Formula, System, Theory, Remark, Stable charge state at the VBM of Si0.75Ge0.25 [e], Equilibrium charge state with E_F at the conduction band edge of Si0.75Ge0.25 [e]
a Ge vacancy near the interface of SiO2 on Si0.75Ge0.25(001) strained to Si, "6.1 Å into the Si0.75Ge0.25 from interface 2, at a site bonded to 1 Ge + 3 Si", TASK, one site in one model; shallow levels aren't counted; a nearby site is lower; a lower state of another sort isn't counted, 0.00, -2